DFT results

* Mg16TiSn15As16P16 (C2): HSEsol mean atomic volume 25.6 Å³/atom
* Pb11CdSn4Te16 (Cm), spin-unpolarized: HSEsol mean atomic volume 32.4 Å³/atom
* HfGeTe4 (Cmc21): r2SCAN, over all directions effective mass of electrons 0.40 m_e
* (11-22)-oriented AlB2-type CaGa2 surface: r2SCAN meta-GGA E_vac − EF 3.31 eV
* ThAg2 (P6/mmm), (10-11) surface: r2SCAN+rVV10 E_vac − EF 3.58 eV
* CaMnCl4 (P2/c): r2SCAN+U+rVV10 density 2.68 g cm⁻³, formation energy with respect to competing phases 15 meV atom⁻¹
* SnSe15O32 (Cm): HSE06+D3 magnetic moment per atom 0.00 Bohr magnetons per atom
* (1 1 -2)-oriented BaSnO2 surface (C2/c): r2SCAN meta-GGA E_surf 0.33 J/m^2